Calculated properties

When Hf(NH3)I2 on the Hf/N-terminated (100) surface of HfN is calculated with rev-vdW-DF2, the minimum adsorbate–surface Hf–N distance is 2.15 Å, the shortest bond from adsorbate Hf to surface Hf is 3.08 Å, the minimum adsorbate–surface I–Hf distance is 3.00 Å, the r(Hf–I) within the adsorbate is 2.89 Å, the r(Hf–N) within the adsorbate is 2.40 Å and the largest N-H bond length inside the adsorbate is 1.03 Å.